First-principles data

1. reconstruction of clean monoclinic HfO2(001) in which S was then put in place of O at 2.8 per nm², recoil ejection of HfS from the surface, collective outward surface-normal recoil of 18.43 eV on HfS with its co-shared ligands, 4 Hf-O, 1 Hf-S and 1 S-Hf substrate bonds, Hf 1.16 Å below the highest atom, 1.06 nm² cell, 0 K, one trajectory: r²SCAN molecular dynamics ejection angle from the surface normal as the HfOS clears the surface 41 deg, E∥ of HfOS as it clears the surface 1.05 eV, ro-vibrational KE of HfOS upon detachment from the surface 0.32 eV, instantaneous kinetic energy of the substrate atoms as the HfOS breaks clear 2.88 eV, greatest atomic displacement in the substrate at the instant the recoiling HfOS escapes 0.96 angstrom
2. SiH4/IrSi(011) (b < a < c setting, Si-terminated) with 7.6 Si/nm² preadsorbed, cell cross-section 1.57 nm^2: rev-vdW-DF2 (remark: this method missed its lab check on clean surfaces) adsorption energy (negative values indicate binding) -0.31 eV
3. Al(CH3)3* → Al(CH3)2* + CH3* step on Al-terminated RuAl(100) already holding 1.9 PF3* per nm², cell cross-section 1.07 nm^2: optB88-vdW//rev-vdW-DF2 (remark: the same calculation in rev-vdW-DF2 missed its lab check on clean surfaces' barriers) reverse activation barrier from the separately adsorbed products 0.40 eV, transition-state energy relative to the gas-phase reactant -1.06 eV, ΔETS relative to the clean surface (gas-phase reference for both) -0.49 eV
4. gaseous Al(acac)2, name: bis(acetylacetonato)aluminium: binary-encounter-Bethe (BEB) theory on G0W0 levels//ωB97X-D3(BJ) (remark: this method missed its lab check) peak electron-impact TICS 35.0 Å²
5. the second transition state in the aqueous cleavage of the Si-Ge bond of SiH(GeH3)(OH)-GeH3 (a cluster model of SiGe) by water (helped by H3PO4), 3 further explicit waters, etchant at 1 mol/L, direct path with no adduct; at this point: 2 H transfers: B3LYP-D4/C-PCM interatomic distance r(Si-Ge) for the bond to the departing group 4.184 angstrom, imaginary-mode frequency νi (magnitude) 1271 cm⁻¹
6. amorphous SiO2 surface with 4.1 fluorine atoms per square nanometer, etch step (*O)SiF3 + ClF3(g) → *OClF2 + SiF4(g) (ClF3 breaking the last Si-O back bond; once the site has reacted with 2 HF), initial coordination shell of the reacting Si: 3 F at 1.56, 1.57 and 1.57 Å plus 1 O at 1.60 Å, scissile bond 1.60 Å, supercell area 1.45 nm²: RPBE//r²SCAN+rVV10 (remark: not checked against measurements; a better way to the gas may need less; one patch of a glass that a learned potential made; one site of one small amorphous model; the surface is metastable, as it has a lower form) E_des of the gaseous product -0.15 eV
7. CH2CHCH(a) → CHCHCH(a) + H(a) on the Rh(100) facet: r²SCAN+rVV10//rev-vdW-DF2 (remark: not checked against measurements) reaction energy relative to isolated adsorbed species, without coadsorbate interactions -0.28 eV
8. diamond cubic Si [Fd-3m], Br on Si's site, charge +2, 1 unpaired electron, no free-carrier scattering: r²SCAN + T-matrix and Boltzmann transport (remark: this method missed its lab check on dopants that give free carriers; leaves out scattering by the defect's spin or reorientation; rough, as an atom is too loosely held to be harmonic) lattice thermal conductivity at 300 K for a defect concentration of 1 × 10¹⁷ cm⁻³ 163 W/m-K, phonon thermal conductivity at 300 K and a defect density of 1 × 10¹⁸ cm⁻³ 154 W/m-K, lattice thermal conductivity at 300 K for a defect concentration of 1 × 10¹⁹ cm⁻³ 117 W/m-K, phonon thermal conductivity at 300 K and a defect density of 1 × 10²⁰ cm⁻³ 55.4 W/m-K
9. clean MgO(100) surface, ordered monolayer of the amine C8H19N (R-NH2 → RNH2*, R = octyl), molecules packed at 3.79 per nm², 1 to a cell: BEEF-vdW on rev-vdW-DF2 geometries (remark: this kind of calculation missed its lab check; such changes were mostly too negative) coating-induced vacuum level shift without band bending -1.37 eV
10. W [Im-3m], Rh on W's site: RPBE on r²SCAN geometries (remark: not checked against measurements) heat of solution of Rh from bulk rhodium 0.87 eV
11. wurtzite ZnS doped with 33.3% Mg on the cation sites, stress-free, Zn32Mg16S48 SQS supercell, one configuration: r²SCAN+rVV10 cell volume per cation 40.77 Å^3, ratio of lattice constants c/a 1.631, average internal parameter u 0.3758
12. Si0.5Ge0.5(100)-p(2×2) buckled-dimer surface, no adsorbates, etch step (*Ge)2(*SiCl)GeCl → the surface without it + GeCl2(g) (GeCl2 leaving, with its neighbour's Cl; once the site has reacted with 1 Cl2), supercell cross-section 1.22 nm²: r²SCAN+rVV10 (remark: its k-points omit Γ, so the gap may be too wide; one random arrangement of the alloy; the saddle covers only part of the step; the saddle may be that of another motion) calculated band gap of the thin slab at the transition state, including surface states 0.61 eV
13. wurtzite AlN, Si dopant on a N site, q = +1, 2 unpaired e⁻, directional avg., excl. free-carrier scattering: r²SCAN + T-matrix and Boltzmann transport (remark: this method missed its lab check on dopants that give free carriers; the defect's scattering is probably a little low; leaves out scattering by the defect's spin or reorientation; rough, as it's largely extrapolated to long waves) κL at 300 K with 1 × 10²¹ defects/cm³ 24.9 W/m-K
14. the reaction CH3OH* → CH3* + OH* on Mo(110) precovered with 7.1 CO per nm², 1.12 nm² cell: rev-vdW-DF2 (remark: a lower path, on which other bonds change too, may exist) carbon-oxygen distance in the activated complex (bond being broken) 2.15 angstrom, modulus of the imaginary harmonic frequency of the transition structure on a rigid slab 440 cm⁻¹, q_ads(TS), net Bader charge -0.26 e, ΔZPE‡ (forward) -0.15 eV
15. bare (100) face of Ge with tilted dimers in p(2×2) periodicity, one impact of a neutral 50 eV Ar atom, incident perpendicular to a 0 K slab, targeted 0.1 Å from the uppermost Ge atom, undeflected path passing 0.10 Å from a top Ge atom and 1.87 Å from one 1.6 Å below the top: r²SCAN molecular dynamics (remark: not checked against measurements; the slab is thin for this impact; one trajectory, not a mean) outgoing kinetic energy of the scattered argon projectile 4.33 eV, percentage of initial kinetic energy retained by the reflected argon 8.7 %, polar emission angle of reflected argon, measured from the target normal 21 deg, total scattering angle of reflected Ar with respect to the incident beam direction 159 deg, kinetic energy of the Ge ejected from the back (the lower of its 2 distinct values) 1.61 eV, kinetic energy of the Ge ejected from the back (the higher of its 2 distinct values) 6.99 eV
16. reaction of H2SO4 with In(OH)2(H2O)–PH2 (model compound for InP) that cleaves the In–P linkage in aqueous solution, route starting with metal binding of the new group, in 1 M pre-associated etchant with 3 extra explicit solvent waters: ωB97M-V/SMD//B3LYP-D4 (remark: this method missed its lab check; the metal has fewer neighbors than in many solids, so may react far more easily than its film; the metal may hold too few waters; ωB97M-V's barriers on metals are below measured ones) maximum Gibbs energy rise from the reactants or any on- or off-path minimum to a later transition state at 25 °C 87.7 kJ mol⁻¹, log10 of the pseudo-first-order Eyring rate constant per bond in s⁻¹ at 25 °C and 1 mol/L preassociated etchant -2.6
17. amorphous indium zinc oxide with an atomic In:Zn ratio of 1:3, In atom (bonded to 5 O; 3.63 Å from the defect) at an O vacancy holding two H (charge +2; as one H on metal and a hydroxyl; the missing O was bonded to 3 In and 1 Zn; nearest metals Zn at 1.7 Å, In at 2.0 Å, In at 2.6 Å, In at 3.0 Å and In at 3.6 Å): HSE06 on r²SCAN geometries (remark: such values missed their lab check, which had only other elements; a learned potential made the glass) C_Q (e²qQ/h) of ¹¹⁵In -268 MHz
18. gas-phase ion-pair formation e⁻ + ZrF(NMe2) → ZrF⁻ + NMe2⁺ (rearranged) + e⁻: PBE0-D3(BJ)//ωB97X-D3(BJ) (remark: not checked against measurements; a ground state's spin is unsure) Eth (thermochemical, 0 K) 8.88 eV
19. oxygen vacancy in amorphous indium–gallium–zinc oxide (In:Ga:Zn atomic ratio 2:1:1), sample #7, 171 atoms: HISS + transition-state theory with r²SCAN prefactors (remark: a learned potential made the glass; not checked against measurements; corrected for the glass's own relaxation) log10 D_eff [cm²/s] (T = 100 °C, EF = CBM, trapping at q = 0) -21.4, log10 D_eff [cm²/s] (T = 200 °C, EF = CBM, trapping at q = 0) -17.0, log10 D_eff [cm²/s] (T = 300 °C, EF = CBM, trapping at q = 0) -14.1, log10 D_eff [cm²/s] (T = 400 °C, EF = CBM, trapping at q = 0) -12.2
20. Li-P codoped zincblende GaN with 12.5% and 12.5% of the cations replaced, respectively, stress-free, Ga36Li6P6N48 SQS supercell, one configuration: r²SCAN+rVV10 (remark: not checked against measurements) energy difference from the wurtzite phase, E − E_wurtzite -88.3 meV per formula unit
21. bare InP(110), etch step CH3F(g) → CH3 (on 1 P) + F (on 1 In) (CH3F breaking its C-F bond), 1.47 nm² cell: ωB97M-V//r²SCAN+rVV10 (remark: not checked against measurements) activation barrier relative to the adsorbed state 0.89 eV, energy of the TS referenced to the separated reactants 0.38 eV, reverse activation energy 1.96 eV
22. 2H-WSe2 [P63/mmc], O on Se's site next to O on Se's site, 2H polytype, at the measured lattice, charge 0, D3h symmetry, local vibrational mode: the 4th highest of 4, shared by the defect's O and O, 2-fold degenerate: DFT-r2SCAN ω_harm 459 cm⁻¹, harmonic wavenumber ν̃ of the doubly ¹⁸O-labelled defect (both ¹⁶O replaced) 433 cm⁻¹
23. MgAl2O4 spinel [Fd-3m], Ni on Al's site: G₀W₀@r²SCAN + r²SCAN relaxation energies (remark: less sure for a partly filled d or f shell; the host's gap may be too narrow; not converged with the cell's size; not checked against measurements) (+1/0) level relative to the valence band maximum 2.92 eV
24. O-for-C substitution in the near-interface region of SiO2 on polar-oriented 4H-SiC, 4H-SiC(000-1) C face against SiO2, interface 2, 6.2 Å into the 4H-SiC, 4 Si nearest neighbours: DFT-r2SCAN (remark: one site in one model; the same calculation in HSE06 missed its lab check) effective U for charge state +1 0.37 eV